First-principles data

PBEsol+DMFT at 600 K with a fixed double counting, paramagnetic run on rhombohedral Nb3O (No. 167) finished: Eg (DMFT, paramagnetic) = 0.0 eV, m*/m_DFT from DMFT = 1.11, DMFT Sommerfeld coefficient per mole of formula units = 7.0 mJ/(mol K²), instantaneous on-site magnetic moment m_inst (DMFT) = 1.707 μB, long-time local moment from DMFT = 0.10 μB
PBEsol+DMFT at 600 K with a fixed double counting, paramagnetic run on monoclinic NiHf2As (No. 11) finished: Eg (DMFT, paramagnetic) = 0.0 eV, m*/m_DFT from DMFT = 1.07, DMFT Sommerfeld coefficient per mole of formula units = 6.5 mJ/(mol K²), maximum root-mean-square z component of the instantaneous local moment in DMFT = 1.05 μB, max. long-lived local moment mz (DMFT, PM phase) = 0.05 μB